First-principles data

[DFT-LDA] La2PSi [No. 63]: K_0 = 77 GPa
[DFT (r2SCAN)] In2Pt2Sc [No. 59]: average volume per atom = 20.2 A^3/atom
[hybrid DFT (HSE06)] Zn3TeS2 [Cc]: average volume per atom = 22.7 A^3/atom
[r2SCAN+rVV10] GaGeTe3 [No. 162]: G = 15 GPa, modulus of elasticity = 38 GPa
[DFT (r2SCAN)] LiMo2O8Tl3(10-10) [No. 186]: surface energy = 0.25 J m-2
[r2SCAN, with HSE06's ε∞] Ca2FeLiN2 [No. 136]: frequency of the highest optical mode at the Γ point (LO–TO splitting included) = 775 cm-1
[r2SCAN+rVV10] CuHf(001) [No. 63]: surface energy = 2.26 J m-2
[DFT (r2SCAN)] InLa3Te6 [No. 36]: ε_∞ (r2SCAN) = 8.50
[DFT (r2SCAN)] Ti3Tc2Sn [P4/mmm]: photon-energy span of the hyperbolic band = 0.00 eV, chroma C* = 1, L* colour parameter = 81, a* = 0.00, b* = -1, minimum ħω_p over polarizations = 1.69 eV
[DFT (r2SCAN)] Cu2NiZn [No. 123]: G = 71 GPa, modulus of elasticity = 186 GPa
[hybrid DFT (HSE06)] AgReF6 [P42/mcm]: theoretical electronic band gap = 1.95 eV
[Boltzmann equation in the hybrid HSE06, with Lu's mass set to 45] zircon-type LuVO4 [I41/amd], temperature: 300, grain: 20, mass of: Lu, mass: 45.0: average lattice thermal conductivity at room temperature for a grain size of 20 nm (BTE, HSE06, atomic mass of one element changed) = 4.97 W/m-K
[r2SCANh] Cu2InGaS4 [I-4]: formation energy from the elements = -0.72 eV atom⁻¹
[DFT (r2SCAN)] Ag3F6Zn [No. 14]: fraction of the positive contribution to thermal expansion canceled by modes with negative Grüneisen parameters at room temperature (r2SCAN) = 16 %, mean linear thermal expansion coefficient at room temperature within the full quasi-harmonic approximation (r2SCAN) = 15.6 ×10⁻⁶ K⁻¹, r2SCAN thermoelastic relaxation strength Δ at room temperature = 12.84 parts per thousand
[DFT (r2SCAN)] spinel magnesium cobaltite: lattice thermal conductivity κ_a at room temperature from r2SCAN BTE calculations = 64.22 W/m-K, lattice thermal cond. κ_latt ∥ b (T = 300 K, r2SCAN, Boltzmann eq.) = 64.22 W/m-K, κ_L,c(300 K) from DFT (r2SCAN) + phonon BTE = 64.22 W/m-K, r2SCAN BTE mean free path Λ_50 at 50% thermal conductivity accumulation at room temperature = 199.3 nm, isotope-pure κ_ph at room temperature, averaged over directions (BTE, r2SCAN) = 64.98 W/m-K, four-phonon scattering fraction for heat-carrying modes at room temperature from the Boltzmann transport equation with r2SCAN = 2.0 %
[DFT (r2SCAN)] MgSnY [No. 139]: magnetic moment = 0.00 μB/atom